Computed values

Calculations on Y<sub>2</sub>ScCrS<sub>6</sub> (P2<sub>1</sub>/c) with r2SCAN yield an electric field gradient (EFG) V<sub>zz</sub> at yttrium nuclei of -6.48 ×10²¹ V/m², a η of the EFG at Y of 0.49, an electric field gradient (EFG) V<sub>zz</sub> at scandium nuclei of 1.22 ×10²¹ V/m², a η of the EFG at Sc of 0.43, a Sc quadrupolar coupling constant C<sub>Q</sub> (absolute value) of 6.50 MHz and a highest Sc NQR frequency of 1.37 MHz.
Calculations on Mg<sub>30</sub>CoNbO<sub>32</sub> (P4/mmm) with r2SCAN+U yield an average volume per atom of 9.4 A^3/atom.